ZrHf3O8 (space group P2/m), F substituting for O (site 3 of 4), 1 in 16 by PBE → cell spin magnetic moment 1 Bohr magnetons, highest spin moment of any atom 0.186 Bohr magnetons
bismuth(III) oxybromide (BiOBr), Pb incorporated on the Bi sublattice (Pb_Bi) in a sheet, 1-in-8 replacement by PBE → cell spin magnetic moment 1 Bohr magnetons, highest spin moment of any atom 0.237 Bohr magnetons
indium gallium aluminum nitride (InGaAl2N4) (space group Cm, no. 8), neutral Ga vacancy defect (Vac_Ga) (site 1 of 2), cell size N_atoms = 32 by PBEsol → cell spin magnetic moment 3 Bohr magnetons, highest spin moment of any atom 0.527 Bohr magnetons
LaBr2Cl (space group Pm, no. 6), Ca incorporated on the La sublattice (Ca_La) (next to 7 Br and 2 Cl), with 25% calcium by PW91 → cell spin magnetic moment 1 Bohr magnetons, highest spin moment of any atom 0.310 Bohr magnetons
TiSiC2 (space group Cm, no. 8), Sb incorporated on the Si sublattice (Sb_Si) (site 4 of 5), with 10% antimony by r²SCAN+D3(BJ) → cell spin magnetic moment 0.980 Bohr magnetons, highest spin moment of any atom 0.126 Bohr magnetons
barium hafnium zirconium oxide (Ba2HfZrO6) (space group P4/mmm, no. 123), neutral Hf vacancy defect (Vac_Hf), cell size N_atoms = 40 by LDA (remark: doubtful: the moment doesn't fit the electron count, so bands are partly filled on this k-mesh) → cell spin magnetic moment 3.748 Bohr magnetons, highest spin moment of any atom 0.273 Bohr magnetons
lithium orthothioborate (Li3BS3) (space group Pnma, no. 62), neutral Li vacancy defect (Vac_Li) (site 2 of 2), cell size N_atoms = 28 by r²SCAN+D3(BJ) → cell spin magnetic moment 1 Bohr magnetons, highest spin moment of any atom 0.175 Bohr magnetons
CsBa2PI2 (space group P-6m2), S substituting for I, 1 in 8 by LDA → cell spin magnetic moment 1 Bohr magnetons, highest spin moment of any atom 0.168 Bohr magnetons
hafnium zirconate (HfZrO4) (space group I41/a, no. 88), Y incorporated on the Zr sublattice (Y_Zr), 1-in-4 replacement by WC → cell spin magnetic moment 0.920 Bohr magnetons, highest spin moment of any atom 0.111 Bohr magnetons
CrKRbCsF6 (space group F-43m, no. 216), neutral Rb vacancy defect (Vac_Rb), cell size N_atoms = 40 by r²SCAN → cell spin magnetic moment 11 Bohr magnetons, highest spin moment of any atom 2.632 Bohr magnetons
chromium(III) oxide chloride (CrOCl) (space group Pmmn, no. 59), neutral O vacancy defect (Vac_O), cell size N_atoms = 24 by rev-vdW-DF2 → cell spin magnetic moment 24 Bohr magnetons, highest spin moment of any atom 2.853 Bohr magnetons
scandium lead niobium oxide (ScPb2NbO6) (space group Amm2, no. 38), N incorporated on the O sublattice (N_O) (next to 2 Sc), with 16.7% nitrogen by SCAN → cell spin magnetic moment 0.982 Bohr magnetons, highest spin moment of any atom 0.280 Bohr magnetons
silicon(IV) oxide (SiO2) (space group P213, no. 198), neutral Si vacancy defect (Vac_Si) (site 1 of 2), cell size N_atoms = 24 by PBE+D3(BJ) → cell spin magnetic moment 4 Bohr magnetons, highest spin moment of any atom 0.834 Bohr magnetons
InGaS2 (space group P-6m2), Cd substituting for In, 1 in 8 by PBE+D3(BJ) (remark: doubtful) → cell spin magnetic moment 0.182 Bohr magnetons, highest spin moment of any atom 0.014 Bohr magnetons
Al5P2As3 (space group Cm, no. 8), neutral P vacancy defect (Vac_P) (site 1 of 2), cell size N_atoms = 30 by PBEsol (remark: doubtful) → cell spin magnetic moment 0.333 Bohr magnetons, highest spin moment of any atom 0.023 Bohr magnetons
SnSi3O8 (space group C2, no. 5), neutral Si vacancy defect (Vac_Si) (site 2 of 2), cell size N_atoms = 24 by revPBE+D3 → cell spin magnetic moment 4 Bohr magnetons, highest spin moment of any atom 0.559 Bohr magnetons
SnGeHf2O6, Nb incorporated on the Hf sublattice (Nb_Hf) in a sheet, 1-in-6 replacement by LAK → cell spin magnetic moment 1 Bohr magnetons, highest spin moment of any atom 0.769 Bohr magnetons
2H-copper indium oxide (space group P63/mmc, no. 194), neutral Cu vacancy defect (Vac_Cu), cell size N_atoms = 32 by PBEsol (remark: doubtful) → cell spin magnetic moment 1 Bohr magnetons
AlGaB2N4 (space group P3m1, no. 156), Hg incorporated on the Ga sublattice (Hg_Ga), 1-in-4 replacement by PBEsol (remark: doubtful) → cell spin magnetic moment 0.004 Bohr magnetons, highest spin moment of any atom 0.000 Bohr magnetons
BiSbSTe2, P incorporated on the Te sublattice (P_Te) (next to 2 Bi and 1 Sb) in a sheet, with 12.5% phosphorus by LAK → cell spin magnetic moment 1 Bohr magnetons, highest spin moment of any atom 0.095 Bohr magnetons
H2Cd2O2BrCl (space group P3m1), S substituting for Br, 25% S by r²SCAN (remark: doubtful) → cell spin magnetic moment 1 Bohr magnetons, highest spin moment of any atom 0.503 Bohr magnetons
ScAl5N6 (space group C2/m), C substituting for N (site 2 of 2), 1 in 18 by HSEsol (remark: doubtful) → cell spin magnetic moment 0.998 Bohr magnetons
chromium gallium oxide (CrGaO3) (space group R3c, no. 161), Ge incorporated on the Ga sublattice (Ge_Ga), with 25% germanium by optB86b-vdW+U → cell spin magnetic moment 12.95 Bohr magnetons, highest spin moment of any atom 3.262 Bohr magnetons
magnesium cadmium tin oxide (MgCdSn2O6) (space group R3, no. 146), Al incorporated on the Sn sublattice (Al_Sn) (site 1 of 2), 1-in-8 replacement by r²SCAN+D3(BJ) → cell spin magnetic moment 1 Bohr magnetons, highest spin moment of any atom 0.113 Bohr magnetons
corundum-type diindium trioxide, N incorporated on the O sublattice (N_O), with 8.33% nitrogen by PBEsol → cell spin magnetic moment 0.998 Bohr magnetons, highest spin moment of any atom 0.501 Bohr magnetons
cadmium mercury zinc sulfide (Cd2HgZn2S5) (space group R3m, no. 160), Bi incorporated on the S sublattice (Bi_S) (next to 4 Zn), with 6.67% bismuth by PBE → cell spin magnetic moment 1.009 Bohr magnetons, highest spin moment of any atom 0.274 Bohr magnetons
InGa2As3 (space group P3m1), neutral Ga vacancy (site 1 of 4), 36-atom cell by PBEsol (remark: doubtful: the moment doesn't fit the electron count, so bands are partly filled on this k-mesh) → cell spin magnetic moment 1.804 Bohr magnetons, highest spin moment of any atom 0.177 Bohr magnetons
Sn3SSe5, Bi incorporated on the Se sublattice (Bi_Se) (site 4 of 5) in a sheet, 1-in-15 replacement by r²SCAN (remark: doubtful: the moment doesn't fit the electron count, so bands are partly filled on this k-mesh) → cell spin magnetic moment 0.778 Bohr magnetons, highest spin moment of any atom 0.166 Bohr magnetons
indium aluminum antimonide (InAlSb2) (space group I-42d, no. 122), Sn incorporated on the Sb sublattice (Sn_Sb), 1-in-16 replacement by PBEsol (remark: doubtful) → cell spin magnetic moment 0.174 Bohr magnetons, highest spin moment of any atom 0.028 Bohr magnetons
thiospinel magnesium thiochromite, Pd incorporated on the Cr sublattice (Pd_Cr), with 12.5% palladium by r²SCAN → cell spin magnetic moment 20 Bohr magnetons, highest spin moment of any atom 3.067 Bohr magnetons
hafnium tin platinum selenide (HfSnPtSe6) (space group P3m1, no. 156), Bi incorporated on the Sn sublattice (Bi_Sn), 1-in-4 replacement by HSE06 (remark: doubtful: the moment doesn't fit the electron count, so bands are partly filled on this k-mesh) → cell spin magnetic moment 0.500 Bohr magnetons, highest spin moment of any atom 0.045 Bohr magnetons
β-divanadium pentoxide (space group P21/m, no. 11), neutral vanadium vacancy defect (Va_V) (9-fold site), cell size N_atoms = 28 by PBE+D3(BJ) (remark: doubtful) → cell spin magnetic moment 2.997 Bohr magnetons, highest spin moment of any atom 0.859 Bohr magnetons